Computed values

compound	space group	case	theory	remark	result
AlOCl (aluminum oxychloride)	Pmmn	-2% uniaxial strain along [100]	PBE+D3(BJ)	-	longest distance from O to its first shell of neighbours 1.972 Å; mean transverse strain 0.475 %
GaTe	-	sheet	rSCAN	-	calculated band gap 1.85 eV
PdCd3	Pm-3m	on the lattice of PdAu3	DFT (PBE)	doubtful	density of states within about 0.2 eV of the Fermi level 0.295 states/eV per atom
In2TeSe	R3m	-	r2SCAN+D3(BJ)	-	volume 32.3 Å³/atom
Al2AsSb	R3m	-	PET-OMat-S+D3(BJ) (machine-learned potential)	-	energy of formation -0.20 eV/atom
HfZr3Se8	P-3m1	-	PET-OMat-S+D3(BJ) (machine-learned potential)	-	lowest optical phonon at the zone centre (negative if imaginary) 65.80 cm⁻¹
Ag2SnWO6	R-3	-	PET-OMat-S (machine-learned potential)	-	bulk modulus 162 GPa
CeCu3GaAl	P2/m	-1.2% biaxial strain in the (010) plane	DFT-LDA	-	lattice constant a 4.930 Å; lattice constant b 4.129 Å; lattice constant c 5.008 Å; density 7.865 g/cm³; mean distance to the nearest neighbour 2.543 Å; shortest distance from Al to its first shell of neighbours 2.465 Å